{"compound": "ZnHg4Se2Te3", "space_group": "Imm2", "system": "+1.5% [001]/[010] shear strain", "method": "vdW-DF3-opt2", "computed band gap [eV]": 0.00}
{"compound": "Mo3FeV4", "space_group": "Fmmm", "method": "HISS", "computed band gap [eV]": 0.00}
{"compound": "Sr2CN2F2", "space_group": "P-3m1", "system": "uniaxially strained by -1% along [1-100]", "method": "WC", "computed band gap [eV]": 3.86}
{"compound": "Sr2Zn3", "space_group": "Immm", "method": "HSE06", "computed band gap [eV]": 0.00}
{"compound": "BaMg2AgZn", "space_group": "I4mm", "method": "r²SCAN+SOC", "computed band gap [eV]": 0.00}
{"compound": "Pb2TlRbCl6", "space_group": "R3", "method": "r²SCANh", "computed band gap [eV]": 3.93}
{"compound": "TeBr3", "space_group": "Cm", "system": "at p = 0.5 GPa", "method": "rVV10", "computed band gap [eV]": 1.82}
{"compound": "Mg2SeTe", "space_group": "I-42d", "system": "(100) biaxial strain, ε = +0.75%", "method": "GW (G0W0@r²SCAN)", "computed band gap [eV]": 3.95}